Compound	Space group	System	Functional	Result
ordered Mg0.5Zn0.5O	Pmc21, No. 26	-	r2SCAN+D3(BJ)-ATM	static relative permittivity 6.9
CdHgSe2	Cm	+0.75% biaxial strain in the (001) plane	GGA-PBEsol	cell volume per atom 28.7 Å³/atom